Computed values

Within r2SCAN+D3(BJ)-ATM, a neutral vacancy on the N sublattice (V_N) (next to 2 Li, 2 Nb and 2 Sc) in lithium scandium niobium nitride LiSc2NbN4 [Fmm2, No. 42] (32-atom cell, from the pure elements) is found to have a formation energy of 2.80 eV.

Mo-site vanadium in neodymium thallium molybdenum oxide NdTlMo2O8 [P4/nnc, No. 126] (1 in 4) was studied in HSE06, where its calculated E_LUMO − E_HOMO equals 0.000 eV, its net spin magnetization integrated over the cell equals 5 Bohr magnetons and its largest atomic spin magnetic moment equals 2.709 Bohr magnetons.

Within HSE06, the (100) face of AgBaFS [P4/nmm, No. 129] (12.6 Å film) is found to have an E_vac − E_VBM of 4.51 eV.

Within HSE06, RuCo2Ni [R3m] (remark: doubtful: the run may have ended in a false, metastable or unconverged electronic or spin state) is found to have a DOS within ~0.2 eV of E_F of 0.428 states/eV per atom, a spin polarisation in the vicinity of the Fermi level of -38.46 % and a largest atomic spin magnetic moment of 2.098 Bohr magnetons.

Within PBEsol+D3(BJ), Cd2AlBiO6 [R3] is found to have a calculated largest energy gap near the Fermi level of 1.737 eV and a calculated E_LUMO − E_HOMO of 0.761 eV.

Within r2SCAN+D3(BJ), Ta-site Nb (Nb_Ta) (site 2 of 2) in ordered TaW0.5Mo0.5Se4 [P3m1, No. 156] (1 in 6) (remark: doubtful: it includes the strain energy of another functional's geometry) is found to have an energy of substitution of -0.19 eV.

The (11-20) face of potassium platinum fluoride KPtF6 [R-3, No. 148] (11.2 Å film) was studied in PBEsol, where its calculated bandgap equals 0.00 eV.

Within HSEsol, BIn2Sb3 [I-4m2, No. 119] is found to have a DOS within ~0.2 eV of E_F of 0.031 states/eV per atom.

Within r2SCAN+rVV10, a neutral vacancy on the La sublattice (V_La) (13-fold site) in lanthanum zinc oxide La3ZnO [Imma, No. 74] (30-atom cell, from the pure elements) (remark: doubtful: a label or description may not fit the structure that was computed) is found to have a formation energy of 1.33 eV.

Within AM05, Sb-site Se (Se_Sb) in ordered In0.25Al0.75P0.5Sb0.5 [Cmm2, No. 35] (1 in 8) (remark: doubtful: it includes the strain energy of another functional's geometry) is found to have an energy of substitution of -0.49 eV.

Within MACE-MPA-0 (machine-learned potential), O-site Ge (Ge_O) (site 3 of 3) in strontium tantalum oxide SrTa4O11 [P6322, No. 182] (1 in 22) is found to have an energy of substitution of 7.54 eV.

The (010) face of Ni-Al compound Ni7Al3 [C2/m, No. 12] (3.6 Å film) was studied in r2SCAN+rVV10, where its DOS within ~0.2 eV of E_F equals 1.006 states/eV per atom.

Within PET-OMat-S (machine-learned potential), ordered Li2Te0.75S0.25 [Pm-3m, No. 221] is found to have a speed of sound (shear waves, polycrystal) of 2.462 km s⁻¹ and a Debye temperature from elastic constants of 294.7 K.

Within LDA, a substitutional Cr atom (Cr_Au) in body-centered cubic Au (12.5% Cr) is found to have a DOS within ~0.4 eV of E_F of 0.385 states/eV per atom, a spin polarisation in the vicinity of the Fermi level of 39.64 %, a net spin magnetization integrated over the cell of 4.145 Bohr magnetons and a largest atomic spin magnetic moment of 3.363 Bohr magnetons.

Pd-site Co (Co_Pd) in L12 Pd3Ti (1 in 24) was studied in OFR2 (remark: doubtful: it includes the strain energy of another functional's geometry), where its energy of substitution equals 0.62 eV.

Sn-site Cu (Cu_Sn) in lanthanum tin oxide La2Sn2O7 [Fd-3m, No. 227] (1 in 8) was studied in PBEsol, where its energy of substitution equals 5.88 eV.

Within AM05, neutral Li on the Rh site (Li_Rh) in lithium copper rhodium oxide Li2CuRhO4 [P2/m, No. 10] (32-atom cell) is found to have a DOS within ~0.4 eV of E_F of 0.587 states/eV per atom, a net spin magnetization integrated over the cell of 0.026 Bohr magnetons and a largest atomic spin magnetic moment of 0.038 Bohr magnetons.

Na2AlScTe4 [P2/m] was studied in HSE06, where its m_e* equals 0.32 m_e.

Within GW (G₀W₀@r2SCAN), the (100) surface of PbB2Se4 [I422] (3.7 Å film) is found to have a calculated minimum direct energy gap of 1.998 eV.

Within r²SCAN, the chromium carbide Cr3C2 [Cmcm, No. 63] is found to have a DOS within ~0.2 eV of E_F of 0.681 states/eV per atom.

Within PBEsol, Co-site Pt (Pt_Co) (5-fold site) in lanthanum rhodium cobalt arsenide La2RhCo3As4 [C222, No. 21] (1 in 9) is found to have a lattice constant a of 5.938 Å, a cell parameter along the b axis of 5.944 Å, a length of lattice vector c of 9.552 Å, a ⟨d⟩ from the doped site to its 5 NNs of 2.507 Å and a ΔV/V (per-atom volumes) of 1.880 %.

A (001) film of Hf2CoNi6 (about 12 Å thick (on the ordered crystal's own axes), with Pt for the outermost Ni) was studied in PBEsol, where its average nearest-neighbor distance equals 2.482 Å, its distance between the outermost atomic planes equals 10.41 Å and its minimum distance d_min from a substitution site to any atom in the rest of the slab equals 2.589 Å.

Within HSE06, O-site N (N_O) (site 2 of 2) in gadolinium yttrium oxide Gd3YO6 [R-3, No. 148] (8.33% N) (remark: doubtful) is found to have a calculated largest energy gap near the Fermi level of 2.317 eV.

Sb substituting for Ta in Ta2N [P-31m] (1 in 18) was studied in HSE06, where its energy of substitution equals 4.54 eV.